DFT results

WC predicts that a (11-20) slab of ordered Cs₀.₅K₀.₅NaTe (P-3m1, trigonal) (10.7 Å film) has an ionisation energy of 3.6 eV.
GGA-PBEsol predicts that ordered Ba₂.₅Ca₀.₅Mg₂ (P4/mmm, tetragonal) has a volume of 41 A^3/atom.
PET-OMat-S (machine-learned potential) gives BeCsCl₃ (C2/m, monoclinic) an E_form of -1.9 eV per atom.
r²SCAN predicts that Ta substituting for Mo (site 1 of 2) in α-NiMoO4 (C2/m) (1 in 4) has a calculated largest spacing between adjacent energy levels near the Fermi level of 1.697 eV and a calculated gap between the highest occupied and lowest unoccupied levels of 0.000 eV. Measurements on undoped NiMoO4 (C2/m) find a band gap of 2.2 eV.
r²SCAN predicts that Fe on the Hf site (6-fold site) in Hf₃Si₂ (P4/mbm, tetragonal) (1 in 18) has a DOS near EF (about ±0.4 eV) of 0.569 states/eV per atom, a spin polarization near the Fermi level of -0.20 %, a cell spin magnetic moment of 2.007 μ_B and a largest local magnetic moment (spin contribution) of 2.916 μ_B.
r2SCAN+rVV10 predicts that SnSeTe (P2₁/m, monoclinic) has a calculated E_gap of 0.0 eV.
MACE-MPA-0 (machine-learned potential) predicts that Ir2CuAl4 (R-3m) has a stiffness matrix element C44 of 39.47 GPa, a Poisson's ratio (Hill) of 0.347, an isotropic aggregate VP of 5.180 km s⁻¹, a S-wave velocity of the polycrystalline material of 2.505 km s⁻¹ and a θD^el of 340.8 K.
r²SCAN gives AuRb₂Cl (R-3m, rhombohedral) a CBM effective mass of 0.45 m_e.
vdW-DF3-opt2 predicts that Ag₃Te₂ (P2, monoclinic) has a DOS near EF (about ±0.4 eV) of 0.480 states/eV per atom.
HSE gives a (11-20) slab of Y₂PTe (P6₃/mmc, hexagonal) (10.1 Å film) (remark: doubtful: it includes the strain energy of another functional's geometry) a surface energy γ of 1.1 J m-2.
SevenNet-l3i5 (machine-learned potential) predicts that Sn₂Te₅ (C2/m, monoclinic) has a volume of 35 A^3/atom.
HSE predicts that Ge substituting for Bi in Bi6TeO12 (R-3) (8.33% Ge) has a calculated largest spacing between adjacent energy levels near the Fermi level of 1.368 eV, a calculated gap between the highest occupied and lowest unoccupied levels of 1.126 eV, a cell spin magnetic moment of 1 μ_B and a largest local magnetic moment (spin contribution) of 0.150 μ_B.
HISS gives a neutral Al antisite on the N site in Al₃Y₉N₂ (P-3m1, trigonal) (28-atom cell) a DOS near EF (about ±0.4 eV) of 0.561 states/eV per atom.
GGA-PBEsol gives a neutral Sb antisite on the Ga site (site 5 of 5) in Ga₅InP₃Sb₃ (P1, triclinic) (24-atom cell, from the pure elements) a formation enthalpy of 1.8 eV.
r2SCAN+rVV10 gives a neutral Se vacancy (site 1 of 4) in HfSnPt2Se8 (C2/m) (24-atom cell) a DOS near EF (about ±0.4 eV) of 0.231 states/eV per atom.
GGA-PBEsol gives Fe on the Al site (site 2 of 3) in ordered In₀.₆₂₅Al₀.₃₇₅As (Cm, monoclinic) (1 in 6) (remark: doubtful) a substitution energy of 2.2 eV.
HSE gives a (101)-oriented film of Ta₂La₃N₆ (about 12 Å thick, with Cr for the outermost Ta) a WF of 3.3 eV.
B3LYP gives Cs3BiTe3 (R3m) a calculated E_gap of 2.1 eV.
HSE gives H substituting for O in alpha-cristobalite SiO2 (P41212) (1 in 32) a calculated largest spacing between adjacent energy levels near the Fermi level of 3.546 eV, a calculated gap between the highest occupied and lowest unoccupied levels of 2.856 eV, a cell spin magnetic moment of 1 μ_B and a largest local magnetic moment (spin contribution) of 0.140 μ_B. Experiment gives undoped SiO2 (phase not stated) a band gap of 8.8 eV (approximate value).
r²SCAN predicts that a (10-10) slab of SnInPt₄Ba₂ (P-3m1, trigonal) (12.0 Å film) has a WF of 3.5 eV.
r²SCAN gives CrV (Cmmm, orthorhombic) a DOS near EF (about ±0.2 eV) of 0.900 states/eV per atom and a Fermi velocity averaged over the Fermi surface of 4.625 10⁵ m/s.
optB86b-vdW+U gives Na on the Mg site in spinel VMg₂O₄ (1 in 8) a DOS near EF (about ±0.4 eV) of 0.186 states/eV per atom, a spin polarization near the Fermi level of 100 %, a cell spin magnetic moment of 3 μ_B and a largest local magnetic moment (spin contribution) of 0.955 μ_B.
GGA-PBEsol gives a (010) slab of Nb₂Te₃ (C2/m, monoclinic) (3.6 Å film) a surface energy γ of 0.8 J m-2.
GGA-PBEsol gives MnSc₃S₄ (Pm-3m, cubic) an E_form of -1.6 eV per atom.
MACE-MPA-0 (machine-learned potential) gives ordered SrIn₁.₅Ga₀.₅O₄ (R-3m, rhombohedral) a volume of 15 A^3/atom.
GGA-PBEsol gives BaMo3Te3 (P63/m) a stiffness matrix element C33 of 195.4 GPa, a stiffness matrix element C44 of 41.80 GPa, a Poisson's ratio (Hill) of 0.260, an isotropic aggregate VP of 3.611 km s⁻¹, a S-wave velocity of the polycrystalline material of 2.057 km s⁻¹ and a θD^el of 232.6 K.
HSE gives a (11-20) slab of ScRbGeCl₆ (P312, trigonal) (10.0 Å film) a calculated E_gap of 4.4 eV.
revTPSS predicts that a neutral O vacancy in CdO (Pm-3n) (24-atom cell, Cd-rich) has a formation enthalpy of 0.7 eV.
r²SCAN predicts that a (110) slab of ordered Mg₁.₅Zn₀.₅In (P4/mmm, tetragonal) (8.9 Å film) has a surface energy γ of 0.7 J m-2.
MS1 gives the (001) surface of InBr2 (Pnna) (5.2 Å film) (remark: doubtful: it includes the strain energy of another functional's geometry) a surface energy γ of 0.0 J m-2.
DSH gives RbMnO4 (Pnma) a calculated largest spacing between adjacent energy levels near the Fermi level of 6.147 eV and a calculated gap between the highest occupied and lowest unoccupied levels of 6.147 eV.
mBEEF gives Co on the Fe site in Al₅FeHf (P4/mmm, tetragonal) (1 in 4) (remark: doubtful: it includes the strain energy of another functional's geometry) a substitution energy of -0.7 eV.